Simulation summary

Cu8Ge [I4/mmm] by PET-OMat-S (machine-learned potential) => wavenumber of the lowest-lying optical phonon at the Brillouin zone centre (negative if imaginary) 122.5 cm^-1
Zr-V-Pt compound Zr2V3Pt [No. 194] by BEEF-vdW => density of states within about 0.4 eV of the Fermi energy 1.075 states/eV per atom